LDA gives Pt6AgSb (Fm-3m) a density of states N(E) averaged over approximately E_F ± 0.2 eV of 0.734 states/eV per atom.

r²SCAN gives ZrTi2N3 (R32) a ρ_ab (phonon-limited, 300 K) of 39.10 μΩ·cm, a ρ_ph(300 K) along c of 14.82 μΩ·cm, an electron-phonon mass enhancement parameter λ of 0.460 and an electron mean free path λ (300 K) of 5.811 nm.

PET-OMat-S (machine-learned potential) predicts that tetragonal In2CuLiSe4 (I-42m) has an E_form of -0.66 eV/atom.

PBEsol gives tetragonal La2CaGeO (P4/mmm) a mean atomic volume of 22.7 Å³ per atom.

HSE06 predicts that tetragonal GaIr2Hf (I4/mmm) has a wavenumber of the lowest-lying optical phonon at the Brillouin zone centre (negative if imaginary) of 127.1 cm-1.

r²SCAN gives orthorhombic Pt2MoW (Pmm2) an electron-phonon mass enhancement parameter λ of 0.372 and an electron mean free path λ (300 K) of 6.769 nm.

HISS+SOC predicts that monoclinic PoSe2 (C2/m) has a calculated energy gap of 0.18 eV.

PBEsol gives monoclinic AlGaIn2P4 (Cm) ((100) plane strained biaxially by -1.2%) (remark: doubtful) a static dielectric constant ε_0 of 12.6.